First-principles data

Q: What does r²SCAN give for ZrTi2Fe in P4/mmm?
A: The closest Ti–Fe contact distance is 2.59 angstrom and the closest Zr–Ti contact distance is 3.06 angstrom.

Q: What does r2SCAN+rVV10 give for Sr2Ca2Sb2O in I4/mmm?
A: The closest Ca–O contact distance is 2.38 angstrom, the closest Sr–O contact distance is 2.79 angstrom and the closest Ca–Sb contact distance is 3.28 angstrom.